* distorted, bare (100) slab of cubic TaN, C atom (bonded to 3 H and Ga, and to Ta of the surface; one of 2 alike) of intact adsorbed GaMe3, adsorbed at an areal density of 0.65/nm²: RPBE ΔSCF on r2SCAN+rVV10 geometries (remark: not checked against measurements; the thin slab distorts; the surface is metastable, as it has a lower form; the slab is probably too thin, so it may be 0.4 eV off) work-function-corrected C 1s BE shift (adsorbate-free surface Φ added) relative to C coordinated to 3 H and one Ga in trimethylgallium (TMG) vapor -1.60 eV
* clean m-ZrO₂(1̄11), C atom (in C3H9Si; bonded to 3 H and Si; one of 3 alike) of reacted SiMe3(OMe) (split into C3H9Si (on O) and CH3O (on Zr)), adsorbed at an areal density of 0.75/nm²: HSE06 ΔSCF on r2SCAN+rVV10 geometries (remark: not checked against measurements; other products may be lower) C 1s XPS binding-energy shift relative to C bonded to 3 H and Si in gas-phase trimethylmethoxysilane -0.22 eV